Computed values

compound; space group; system; functional; result
ReNi; P4/mmm; (100) surface; r2SCAN; specific surface energy 2.77 J/m²
Ba3Y2O5F2; I4/mmm; -; r2SCAN; atomic volume 18.1 Å^3/atom